Computed values

Within hybrid DFT (HSE06), the (110) facet of CaIr2Sn2 in #129 (4.4 Å thick film) is found to have a calculated energy gap of 0.0 eV.

Within DFT (r2SCAN), cadmium replacing tin in Ga2La2Sn in #127 (1 out of 6) is found to have a density of states within about 0.4 eV of the Fermi energy of 0.563 states/eV per atom.